First-principles data

According to PBEsol, a neutral Mg interstitial in Mg3MoO6 (space group R-3) (40-atom cell) (remark: doubtful: differences from other cells or methods may come from unequal k-meshes, smearings or other settings) has a largest single-site spin moment (m_max) of 0.422 μB.

According to LDA, the (11-20) surface of Y2Ni2Te (space group P-6m2) (8.0 Å film) has a work function Φ of 3.93 eV.

According to r2SCAN+SOC, Nb3B2 (space group P4/mbm, tetragonal) (remark: doubtful: it includes the strain energy of another functional's geometry) has a ΔHf of -0.72 eV/atom.

At the r2SCAN+D3(BJ) level, a neutral missing sulfur atom (site 2 of 4) in W2MoVS8 (space group Imm2, orthorhombic) (24-atom cell) shows an average displacement of first-nearest-neighbor atoms away from the defect site of 0.122 Å and a maximum displacement of a host atom from its unrelaxed position of 0.388 Å.

At the OFR2 level, La2Rh3Hg (space group R-3m, rhombohedral) shows a density of states within about 0.4 eV of the Fermi energy of 0.652 states/eV per atom.

At the rev-vdW-DF2 level, a 2D sheet of 2H-WS2 (3 layers) shows a cleaving energy of 0.39 J m⁻².

According to HSE06, a (110)-oriented AuCuIn surface (space group I4mm, tetragonal) (9.6 Å film) (remark: doubtful: it includes the strain energy of another functional's geometry) has a specific surface energy of 0.47 J m⁻².

At the r2SCAN level, a neutral missing zinc atom (next to 7 Pt, 1 Rh and 4 Zn) in RhPt5Zn6 (space group P2/m, monoclinic) (24-atom cell) shows a density of states within about 0.4 eV of the Fermi energy of 0.312 states/eV per atom.

According to HSE06, a (100)-oriented Na4LiI5 surface (space group Immm, orthorhombic) (4.4 Å film) has a calculated direct band gap of 4.530 eV.

According to HSE06, a neutral missing gallium atom in LaGa2Ge2 (space group P-3m1, trigonal) (30-atom cell, from the pure elements) (remark: doubtful: it includes the strain energy of another functional's geometry) has a defect formation enthalpy ΔHf of 0.72 eV.

At the r2SCAN+D3(BJ) level, Mo2VReS8 (space group Imm2, orthorhombic) shows a V/N of 17.5 Å3/atom.

At the PBEsol+D3(BJ) level, InAl3P2Sb2 (space group C2, monoclinic) shows a conduction-band effective mass of 0.35 m_e.

According to PET-OMat-S (machine-learned potential), platinum replacing iridium in Mg3ZrIr4 (space group P4/mmm, tetragonal) (1 in 16) has a substitution energy E_sub of -0.90 eV.

According to optPBE-vdW, arsenic replacing tellurium (site 1 of 2) in TiTe2 (space group P63mc, hexagonal) (1 in 16) has a substitution energy E_sub of 0.66 eV.

According to r2SCAN+D3(BJ)-ATM, iridium replacing ruthenium in Sc4RuZnGa2 (space group R-3m, rhombohedral) (1 in 4) has a substitution energy E_sub of -0.82 eV.

At the r2SCAN level, a (0001)-oriented Au surface (space group R-3m, rhombohedral) (21.4 Å film) shows a specific surface energy of 0.87 J m⁻². Measurements on Au (Fm-3m) find a mean surface energy of 1.4 J/m² (solid-vapor).

According to r2SCAN, Mo substituting for Ru in NbRu2Al (space group Fm-3m) (1 in 16) has a density of states within about 0.4 eV of the Fermi energy of 0.367 states/eV per atom.

According to r2SCAN, the (110) surface of Sc2Cu2Sn (space group Cmmm) (7.9 Å film) has an avg. NN distance rNN of 2.559 Å, a geometric slab thickness excluding atomic radii of 6.288 Å and a minimum nearest-neighbour distance of 2.385 Å.

According to PBEsol, CoPt2Ni9 (space group P-3m1) has a K0 of 238 GPa.

At the rev-vdW-DF2 level, a (10-10)-oriented Ru3CuAl2 surface (space group P-3m1, trigonal) (3.6 Å film) (remark: doubtful: it includes the strain energy of another functional's geometry) shows a specific surface energy of 2.52 J m⁻².

According to r2SCAN, a (010)-oriented TlCNS surface (space group Pbcm, orthorhombic) (10.0 Å film) has an avg. NN distance rNN of 1.722 Å, a geometric slab thickness excluding atomic radii of 8.744 Å and a minimum nearest-neighbour distance of 1.181 Å.

According to LDA, a (010)-oriented CsAsH surface (space group C2/m, monoclinic) (14.1 Å film) (remark: doubtful: it includes the strain energy of another functional's geometry) has a specific surface energy of 0.48 J m⁻².

At the PBEsol level, a neutral Y-on-Au antisite in Ba2YAuO6 (space group Fm-3m) (40-atom cell) shows a calculated gap between the highest occupied and lowest unoccupied levels of 0.000 eV.

At the PBEsol+DMFT level, nitrogen replacing oxygen (site 2 of 4) in Ba2MnO3 (space group C2/c, monoclinic) (1 in 12) (remark: not the ground state) shows a largest persistent d-electron local moment in the paramagnet of 4.758 μB and a largest unscreened (instantaneous) d-shell local moment of 4.784 μB.